fluorinated α-Al2O3(0001), with 15.3 bridging F per nm², then modified (O replaced by 2 F: 4.4 per nm²), recoil ejection of AlF from the surface, kick along the outward normal to the group AlF as a whole with ligands that it shared with its neighbours, which has 5 Al-F and 1 F-Al bonds to the surface and whose Al lies 1.17 Å below the highest atom, 1.37 nm² cell at 0 K by PBEsol on r2SCAN geometries (remark: not checked against measurements) -> frozen-geometry removal energy E_rem of neutral AlF 14.30 eV
amorphous SiO2 bearing 4.1 silicon-bound CH3 groups per square nanometer, O atom (in a molecule with no bond to the surface; bonded to C and Si; one of 3 alike) of intact adsorbed Si(nPr)(OMe)3, coverage = 0.69/nm2 by r2SCAN ΔSCF on r2SCAN+rVV10 geometries (remark: not checked against measurements; one small patch, and a learned potential made the glass) -> initial-state part of the O 1s shift (relative to O bonded to C and Si in gaseous Si(nPr)(OMe)3) -0.08 eV
SiH3SiH2 adsorbed on Ru/Si-terminated CsCl-type RuSi(110) precovered with 6.2 CO per nm², slab area 0.97 × 10⁻¹⁴ cm² per cell by rev-vdW-DF2 (remark: this method missed its lab check on clean surfaces) -> energy of formation from SiH4(g) and H2(g) -1.14 eV
hydroxylated β-Ga2O3(010), with 5.8 terminal OH and 5.8 bridging OH per nm², reaction O-H* + SnBr4 → O-SnBr3* + HBr (first ligand exchange), 1.37 nm² cell by HSE06-D3(BJ)//r2SCAN+rVV10 (remark: r2SCAN+rVV10 missed its lab check on barriers; a higher saddle may lie on the way; a lower path may exist; the path ends above the lowest product, and the step's own rise may be far lower) -> overall kinetic barrier for reaction and desorption (largest cumulative climb between any state and a later one) 1.74 eV
hydroxylated (-111) face of monoclinic-phase HfO2 bearing 2.3 terminal and 2.3 bridging OH groups per square nanometer, Si atom (bonded to O and 3 C) of intact adsorbed SiMe3(OH), coverage = 0.76/nm2 by HSE06 ΔSCF on r2SCAN+rVV10 geometries (remark: its lab check passed, but had no case like this) -> BE(Si 2p3/2) relative to E_vac of the surface prior to adsorption (single-line experimental calibration) 106.24 eV
substitutional Cu on the Co sublattice at the B20 CoSi(001)/Ta-terminated WC-type TaN(0001) coincidence interface, solute at an Co site, 0.9 Å from the interface plane, 1.54 nm² of interface per solute atom, matching 8:21 surface unit cells, rotated 0°, TaN at -0.5% and -1.5% strain by r2SCAN (remark: not checked against measurements; an idealized interface, with no sites tried inside the TaN; r2SCAN probably overstates its magnetism; the host has moments that may be an artifact; the interface was relaxed in a higher electronic state) -> E_seg relative to a substitutional site in bulk CoSi (negative if bound) -0.18 eV
Ru(CO)5* → Ru(CO)4* + CO* step on Al-terminated RuAl(100) already holding 3.1 CH3CH(CH2)CH3* per nm², slab area 1.61 × 10⁻¹⁴ cm² per cell by r2SCAN+rVV10//rev-vdW-DF2 (remark: the same calculation in rev-vdW-DF2 missed its lab check on clean surfaces' barriers) -> activation energy from the adsorbed reactant 0.97 eV, ETS − E(gas-phase reactant) -0.93 eV, change in apparent activation energy relative to the clean surface, both measured from the gas phase 0.88 eV
GaN (gallium nitride), As_i, net charge +3 e by r2SCAN -> shortest As–Ga interatomic distance 2.48 Å, radial force constant of the shortest As–Ga pair 8.5 eV/Å², d(As–Ga) for the 2nd closest Ga atom 2.51 Å, k_stretch(As–Ga) for the 2nd closest Ga atom to As 7.4 eV/Å², As–N distance (4th nearest N atom) 2.51 Å, bond-stretching force constant k between As and its 4th closest N atom 0.0 eV/Å²
Si (silicon), Te_Si-Pt_Si pair, charge +1, spin 1/2, about Cs symmetry, nucleus: Si with 4 Si at 2.35 to 2.37 Å, 5.97 Å from the atom with the most spin, mean of 2 alike by r2SCAN on HSE06 geometries (remark: the isotropic part lacks core polarization) -> ²⁹Si isotropic hyperfine coupling constant -20.5 MHz, axial component b of the ²⁹Si hyperfine tensor (A∥ = a + 2b) -2.75 MHz
C2H4 adsorbate on the Hf/N-terminated HfN(100) facet by detailed balance with unit sticking on rev-vdW-DF2 (remark: this method missed its lab check on binding energies) -> log10 of the desorption rate constant in s⁻¹ at 200 °C 5.9, log10 of the desorption rate constant in s⁻¹ at 300 °C 7.7, log10 of the desorption rate constant in s⁻¹ at 400 °C 8.9
hydroxylated monoclinic ZrO2(001), with 7.5 bridging OH per nm², after replacing 3.7 OH per nm² by Br, 1.07 nm² cell by r2SCAN+rVV10 -> avg. Bader partial charge, added Br on 1 Zr -0.67 e, d(Br-Zr), mean for added Br bonded to 1 Zr 2.730 Å
Ge(100)-p(2×2) (clean, buckled dimers), C atom (in C2H6N; bonded to 3 H and N; one of 2 alike) of the adsorbed product of the step Ti(NMe2)4 → Ti(NMe2)3* + NMe2*, coverage = 0.78/nm2 by PBEsol ΔSCF on r2SCAN+rVV10 geometries (remark: its lab check passed, but had no case like this; the product may have lower forms) -> BE(C 1s) relative to E_vac of the surface prior to adsorption (single-line experimental calibration) 289.90 eV
added chlorine atom in amorphous Ta4N, in one cell, at the most stable site, with nearby atoms Ta 2.42, Ta 2.48, Ta 2.48, Ta 2.49, Ta 2.63, N 2.70, Ta 2.74 Å away, without zero-point energy by PBEsol on rescaled r2SCAN geometries (remark: not checked against measurements; a most stable site has a host atom moved to another place, and a lower one may have been missed; a learned potential made the glass) -> dissolution energy per atom from gaseous Cl2 at the most stable site -0.70 eV
a-GaZnO (Ga:Zn = 5:1), O atom (neighbours Ga at 1.86 Å (which has 4 O), Ga at 1.91 Å (4 O), Ga at 2.06 Å (5 O); 1.6 Å from the defect) at an O vacancy (charge +2; the missing O was bonded to 2 Ga and 1 Zn; nearest metals Ga at 2.0 Å, Ga at 2.1 Å, Zn at 2.5 Å, Ga at 3.6 Å and Zn at 3.7 Å) by HSE06 on r2SCAN geometries (remark: such values missed their lab check; a learned potential made the glass) -> ¹⁷O quadrupolar coupling constant C_Q 6.22 MHz, asymmetry ηQ of the quadrupole coupling tensor 0.30
layered hexagonal (held flat) ZnO with Li on 8.33% of the cation sites and compensating vacancies on 4.17% of the O sites, stress-free, one quasi-random Zn44Li4O46 cell by r2SCAN+rVV10 -> V/N_cation 22.23 Å³, ratio of the c to the a lattice parameter 1.279
an As vacancy with added F near the interface of Al2O3 on cation-terminated In0.5Ga0.5As(001), 2.0 Å into the In0.5Ga0.5As from interface 1, the upper cation-terminated (001) face of In0.5Ga0.5As against Al2O3 by TASK (remark: one site in one model; shallow levels aren't counted) -> most stable defect charge state with the Fermi energy at the valence-band maximum of In0.5Ga0.5As 2 e, equilibrium charge state with EF at the conduction band edge of In0.5Ga0.5As 0.00 e
dissociation of Ir(acac)3* into Ir(acac)2* and acac* on Ir(211) with 2.2 preadsorbed B atoms per nm², 1.82 nm² cell, acac: acetylacetonate by RPBE//rev-vdW-DF2 (remark: DFT didn't follow the whole path; the clean surface's value is doubtful) -> change in apparent activation energy relative to the clean surface, both measured from the gas phase -0.11 eV
aqueous-phase scission of the hafnium–oxygen bond in Hf(OH)2F-OHf(OH)3 (a molecular model for HfO2) by H2O2 (whose oxygen–oxygen bond stays intact), 3 additional explicit waters, etchant concentration 1 mol/L, via initial coordination of the entering group to the metal by ωB97M-V/SMD//B3LYP-D4 (remark: this method missed its lab check; includes the metal's uptake of water; the metal may hold too few waters; forms with a further bridge, which can be much lower, were left out) -> reactant complex (RC) electronic energy relative to infinitely separated reactants -165.8 kJ mol⁻¹, Eel(TS1, Hf-O formation) − Eel(separated reactants) -159.5 kJ mol⁻¹, ΔE_elec(separated reactants → IM1, bond unbroken, new metal-bound group other than H2O) -172.0 kJ mol⁻¹, electronic energy of the hydrogen-transfer transition state (TS2) referenced to the infinitely separated reactants -172.6 kJ mol⁻¹, electronic energy of TS3 (H transfer) relative to the separated reactants -173.0 kJ mol⁻¹
non-crystalline Hf2Si2O5N2, reaction Si-O + NH3 → Si-NH2 + H-O of one molecule with one Si-O bond, single bond site chosen for a low-lying transition state (Si–O, 1.61 Å), Si attacked with 3 O and 1 N bonded, O leaving with 1 Si and 1 Hf bonded at 166° to the bond by r2SCAN+rVV10 (remark: a learned potential made the glass; other bonds change too) -> ΔZPE of the pre-reaction complex (vs. free molecule + bare glass) 0.15 eV
reaction Al(C2H5)3I(a) + Cu(a) → Al(C2H5)2I(a) + Cu(C2H5)(a) on Al/Cu-terminated (001) η2-CuAl (axis setting b < c < a) by optB88-vdW//rev-vdW-DF2 (remark: the same calculation in rev-vdW-DF2 missed its lab check; the path's real top is probably higher; only an estimate, as no saddle converged) -> Ea relative to separately adsorbed reactants 0.77 eV
shorted capacitor of wurtzite Al0.67Sc0.33N (0001) on Ti-ended TiN(111) and under W(110), 8 cation planes thick, ordered alloy with zigzag chains of the rarer cation, rock-salt TiN and bcc W strained to fit the film, abrupt single-domain model, polarized away from the top interface, planes counted from the interface that the polarization points away from by r2SCAN+rVV10 (remark: not checked against measurements; the bottom electrode is strained by up to 5.6%) -> local density of states at the Fermi energy in cation plane 7 0.0070 per eV per cation, local density of states at the Fermi energy in cation plane 8 0.025 per eV per cation
gaseous ScCp2(SH), name: bis(cyclopentadienyl)(sulfanyl)scandium by ωB97M-V//ωB97X-D3(BJ) -> scandium 3d content of the orbital containing the added electron in the relaxed negative ion 63 %, carbon 2p content of the orbital containing the added electron in the relaxed negative ion 12 %, scandium 4s content of the orbital containing the added electron in the relaxed negative ion 11 %, excess-electron orbital weight outside the occupied free-atom shells (relaxed anion) 13 %, r_rms of the extra electron's orbital in the relaxed anion 1.7 Å
GaAs (gallium arsenide), O_As, total magnetic moment 0 μB for q = +1 and 1 μB for q = 0 by HSE06 (remark: one charge is never the lowest (negative U)) -> (+/0) CTL above the VBM 1.04 eV, (+/0) CTL below the CBM 0.31 eV; vs experiment: GaAs (F-43m): defect level below the conduction band 0.14 eV (for O, donor, shallower of two oxygen levels), defect level below the conduction band 0.17 eV (for O, donor)
m-WO3(001)-supported Rh_6 cluster (bare support), not reacted with the substrate by rev-vdW-DF2 (remark: the same calculation in r2SCAN+rVV10 missed its lab check; may include a change of the surface itself; the program warned about an electronic state; the flat form isn't level) -> heaped or upright minus flat-lying energy difference -2.09 eV